Fe4CoRh (space group #216) by SevenNet-l3i5 (machine-learned potential) → lowest optical phonon frequency at Γ (imaginary shown as negative) -42.83 cm^-1
C22H24Te4 (space group #2) by SevenNet-l3i5+D3(BJ) (machine-learned potential) → lowest optical phonon frequency at Γ (imaginary shown as negative) 16.70 cm^-1
Fe3CoNi4 (space group #123) by SevenNet-l3i5 (machine-learned potential) → lowest optical phonon frequency at Γ (imaginary shown as negative) 80.93 cm^-1
Ta2Mn3Au (space group #194) by MACE-MPA-0 (machine-learned potential) → lowest optical phonon frequency at Γ (imaginary shown as negative) 46.72 cm^-1
Pd6Au5In (space group #10) by MACE-MPA-0 (machine-learned potential) → lowest optical phonon frequency at Γ (imaginary shown as negative) 46.81 cm^-1
CaSn2Te3 (space group #71) by GGA-PBEsol → lowest optical phonon frequency at Γ (imaginary shown as negative) 46.42 cm^-1
BaCaZn2 (space group R3m) by HSE → lowest optical phonon frequency at Γ (imaginary shown as negative) 61.75 cm^-1
FePt2Ga (space group #123) by PET-OMat-S (machine-learned potential) → lowest optical phonon frequency at Γ (imaginary shown as negative) 49.90 cm^-1
manganese sesquioxide (Mn2O3) (space group #148), -1% biaxial strain parallel to (0001) by SevenNet-l3i5 (machine-learned potential) (remark: doubtful) → lowest optical phonon frequency at Γ (imaginary shown as negative) 42.91 cm^-1
YZr3N4 (space group #194) by GGA-PBEsol → lowest optical phonon frequency at Γ (imaginary shown as negative) 67.37 cm^-1
TaCoSi (space group #166) by SevenNet-l3i5 (machine-learned potential) → lowest optical phonon frequency at Γ (imaginary shown as negative) 122.1 cm^-1
wurtzite zinc sulphide, -1.5% biaxial strain parallel to (11-20) by Stillinger-Weber (force field) → lowest optical phonon frequency at Γ (imaginary shown as negative) 94.98 cm^-1